First-principles data

A sheet of Pt5Se7Te3 (Cm) (1 layer) was studied in rVV10, where its E_f equals -0.19 eV atom⁻¹.
TiMnSb (No. 129) was studied in WC (remark: doubtful: it includes the strain energy of another functional's geometry), where its E_f equals -0.35 eV atom⁻¹.
AuAlS2 (No. 166) was studied in optB88-vdW (remark: doubtful: it includes the strain energy of another functional's geometry), where its E_f equals -0.91 eV atom⁻¹.
Within LDA, SrBiO2Br (No. 11) (remark: doubtful: it includes the strain energy of another functional's geometry) is found to have an E_f of -2.25 eV atom⁻¹.